Computed values

| formula | space group | case | method | remark | theoretical bandgap [eV] |
|---|---|---|---|---|---|
| thulium chromium oxide (TmCrO4) | I4_1/amd | (110) face, 5.0 Å film | PBEsol+DMFT | 4f levels left out | 0.00 |
| zirconium aluminum silicide (Zr2AlSi2) | - | slab model of the (100) surface, about 8 Å thick (on the ordered crystal's own axes), with Ga for the outermost Al | N12-SX | - | 0.00 |
| intermetallic Ti2WAl | Fm-3m | - | HSE12 | - | 0.00 |
| intermetallic Ni2MnIn (110) | Fm-3m | 4.2 Å film | AM05 | - | 0.00 |
| VNi3 | Pmmn | - | r2SCAN | - | 0.00 |
| tungsten iridium oxide (WIrO4) | Cmmm | - | rev-vdW-DF2 | - | 0.00 |
| rubidium nickel oxide (Rb4NiO4) | C2/m | (010) face, 6.3 Å film | PBEsol | doubtful: the gap is so narrow that the bands may be crossed or inverted | 0.12 |
| FrTl2Cl3 | I4/mmm | (100) surface, 9.4 Å film | r2SCAN+SOC | - | 3.61 |
| titanium cobalt phosphide (TiCoP) | Pnma | (010) face, 3.5 Å film | HSEsol | - | 0.00 |
| Ti8Si2C3N | Cm | - | PBEsol | - | 0.00 |
| intermetallic Fe3Ga2 | R-3m | - | LDA | - | 0.00 |
| CsIBrF | I4/mmm | - | HISS | - | 3.38 |
| intermetallic Sr2AuCu (010) | P2_1/m | 8.9 Å film | r2SCAN+SOC | - | 0.00 |
| rhodium palladium arsenide (RhPdAs) | - | slab model of the (100) surface, about 8 Å thick (on the ordered crystal's own axes), with Cu for the outermost Rh | HSE06 | - | 0.00 |
| SrAuCuGe2 | I-4m2 | (100) surface, 8.7 Å film | HSEsol | - | 0.00 |
| VW2GeSi5 | I4mm | (110) surface, 4.5 Å film | r2SCAN+SOC | - | 0.00 |
| zirconium niobium carbide (ZrNb2C3) | Immm | (010) face, 4.5 Å film | HSE12s+SOC | - | 0.00 |
| Ti3Co2 | P4/mmm | (110) surface, 4.2 Å film | r2SCAN+rVV10 | doubtful | 0.00 |
| GaAuBrI3 | P1 | ultrathin sheet, 2 layers | HSE06+D3(BJ) | - | 2.84 |
| intermetallic SrMg4Ga2 (100) | Cmmm | 9.0 Å film | r2SCAN+SOC | - | 0.00 |
| tantalum cobalt nickel silicide (TaCoNiSi3) | R3m | (11-20) face, 3.9 Å film | SOGGA | - | 0.00 |
| gold silver germanide (Au6Ag2Ge) | Cmmm | (010) face, 21.1 Å film | EV93 | - | 0.00 |
| potassium sodium mercury arsenide (K2Na2HgAs2) | R-3m | (0001) face, 9.4 Å film | HSE03 | - | 1.10 |
| Pt4S3Se3Te2 | Cm | sheet, 2 layers | HSE06+D3(BJ) | - | 0.29 |
| intermetallic BaMgAu2Ga (100) | I-4m2 | 4.4 Å film | r2SCAN | - | 0.00 |
| indium telluride (In2Te) | - | slab model of the (110) surface, about 12 Å thick, with Tl for the outermost In | HISS | - | 0.00 |
| cerium iron phosphide (CeFe2P2) | I4/mmm | (100) face, 7.6 Å film | PBEsol | - | 0.00 |
| CoSc2SiGe | C2/m | - | HSE12s | - | 0.00 |
| ReWMoTaSe8 | Pmm2 | - | HSE06+D3(BJ) | - | 0.00 |
| scandium vanadium boride (ScVB4) | - | slab model of the (11-20) surface, about 8 Å thick | r2SCAN | - | 0.00 |
| V9Te7Se | P1 | - | HSE06 | - | 0.00 |
| Pb3TeO4I2 (010) | Amm2 | 8.6 Å film | HSE06 | - | 1.98 |